DFT (r2SCAN) predicts that Mg4SbAsN (space group Cmcm) has an average distance d_avg from As to the 9 nearest atoms of 2.945 Å.